DFT results

Within PBEsol, Al3Rh3NiPd2Zn3 (Imm2) is found to have a mean interatomic distance between nickel and its 8 nearest neighbouring atoms of 2.525 Å.

Within r2SCAN, Ti6Nb3NiPd2 (Cmmm) is found to have a mean interatomic distance between nickel and its 8 nearest neighbouring atoms of 2.708 Å.

Fe6CoNi3 (Amm2) was studied in PBEsol, where its mean interatomic distance between nickel and its 8 nearest neighbouring atoms equals 2.465 Å.

Within PBEsol, Mn3Fe2NiAl6 (Cmmm) is found to have a mean interatomic distance between nickel and its 8 nearest neighbouring atoms of 2.459 Å.

Within r2SCAN, CoNiVSi3 (I212121) is found to have a mean interatomic distance between nickel and its 8 nearest neighbouring atoms of 2.342 Å.

Within r2SCAN, Ta10NiIr (P-1) is found to have a mean interatomic distance between nickel and its 8 nearest neighbouring atoms of 2.779 Å.

Within r2SCAN, Mg3Ni5PdSb3 (Imm2) is found to have a mean interatomic distance between nickel and its 8 nearest neighbouring atoms of 2.671 Å.